Simulation summary

| Compound | Symmetry | Case | Method | Remark | Surface energy [J/m2] |
|---|---|---|---|---|---|
| PdPtGeSi | Pmn2_1, No. 31 | (100)-oriented surface, 5.4 Å film | optB88-vdW | doubtful: it includes the strain energy of another functional's geometry | 1.5 |